Simulation summary

## α-quartz SiO2(0001) with 9.7 F per nm², etch step (*O)SiF3 + HF(g) + H2O(g) → *OH + H2O(g) + SiF4(g) (HF breaking the last Si-O back bond, with H2O as the proton's relay; once the site has reacted with 1 HF), 1.44 nm² cell
r2SCAN+rVV10 results
remark: the saddle covers only a later part of the step
Si-F distance at the transition state (a bond that the reaction forms): 1.63 Å
O-H distance at the transition state (a bond that the reaction forms, shorter of two): 1.06 Å
O-H distance at the transition state (a bond that the reaction forms, longer of two): 1.84 Å
scissile F–H bond length in the transition structure: 3.39 angstrom
scissile O–H bond length in the transition structure: 1.00 angstrom
scissile Si–O bond length in the transition structure: 1.80 angstrom